DFT results

Compound  Space group  System  Method  Remark  Result
Ti₁₂C₃ON₂  Cmm2, orthorhombic  -  PBEsol  -  theoretical band gap 0.00 eV
Al4P2AsSb  P3m1  (11-20) surface, 10.0 Å film  PBEsol  -  electron affinity 4.02 eV
ScPtSn  -  thin film exposing the (110) face, about 9 Å thick  HSE06  -  work function 3.75 eV
W₂SnS₅Te  Cm, monoclinic  nanosheet, 2 layers  rVV10  doubtful  ionization potential 5.88 eV